DFT results

sapphire (alumina), Cl_O-C_O pair, charge 0, spin 1/2, about C1 symmetry, nucleus: Al with 5 O at 1.84 to 2.22 Å and 1 C at 1.97 Å, 1.97 Å from the atom with the most spin
functional: PBEsol on HSE06 geometries
remark: the isotropic part lacks core polarization
²⁷Al isotropic hyperfine coupling constant: 29.7 MHz
²⁷Al anisotropic hyperfine constant b (A∥ = a + 2b): 4.12 MHz

wurtzite aluminum nitride, V_Al-B_Al pair, charge -1, spin 1, about C1 symmetry, nucleus: Al with 4 N at 1.87 to 1.93 Å, 4.55 Å from the atom with the most spin
functional: r2SCAN on HSE06 geometries
remark: the isotropic part lacks core polarization
²⁷Al isotropic hyperfine coupling constant: -13.2 MHz
²⁷Al anisotropic hyperfine constant b (A∥ = a + 2b): 0.32 MHz